Computed values

optB86b-vdW on r²SCAN geometries gives Fe diffusing by the vacancy mechanism in Mo (molybdenum) (Im-3m) (Mo-site substitutional–vacancy pair, vacancy also on the Mo site) (remark: not checked against measurements) a migration energy for three-dimensional diffusion of 1.03 eV, an E_saddle,max (solute hops) − E_min (solute–vacancy pair) of 0.75 eV and a binding energy of the solute–vacancy pair (positive values mean binding) of 0.05 eV.